Within PET-OMat-S (machine-learned potential), PtAl4Ge (P4/mmm) is found to have a second-order elastic constant C$_{44}$ of 42.04 GPa, a Poisson's ratio (Hill) of 0.360, a longitudinal sound velocity v$_{l}$ (polycrystalline) of 4.621 km s⁻¹, a v$_{t}$ (polycrystal) of 2.162 km s⁻¹ and a Debye temperature Θ$_{D}$ from the average sound velocity of 275.4 K. Within PET-OMat-S (machine-learned potential), Cd4SnS2Se3 (R-3m) is found to have a second-order elastic constant C$_{44}$ of 27.57 GPa, a Poisson's ratio (Hill) of 0.308, a longitudinal sound velocity v$_{l}$ (polycrystalline) of 3.910 km s⁻¹, a v$_{t}$ (polycrystal) of 2.058 km s⁻¹ and a Debye temperature Θ$_{D}$ from the average sound velocity of 239.7 K.